Crystal, Case, Method, Remark, Result
"H/Si(110) surface, H-covered everywhere but the reaction site", "reaction PH3(g) → PH2* + H* (dissociative adsorption) at two top atoms that surface each other across a trough (bare Si and bare Si), 1.25 nm² simulation cell", RPBE//r2SCAN+rVV10, not checked against measurements, "adsorption energy before reaction, E(adsorbed) − E(separated) -0.50 eV; reaction energy relative to the separated reactants -1.97 eV"
"OH-terminated α-cristobalite SiO2(101), 4.9 single SiOH/nm²", "reaction O-MoCl4* + AlHMe2 → O-MoHCl3* + AlMe2Cl (ligand swap with a co-reactant; following O-H* + MoCl5 → O-MoCl4* + HCl; the grafted Mo is bonded to one O of the surface), 1.63 nm² simulation cell", r2SCAN+rVV10, not checked against measurements, "adsorption energy before reaction, E(adsorbed) − E(separated) -1.77 eV; reaction energy with both reactants and products at infinite separation -0.80 eV; energy of reaction from isolated reactants to adsorbed products, before any product desorbs -1.98 eV; desorption energy of the volatile product 1.17 eV"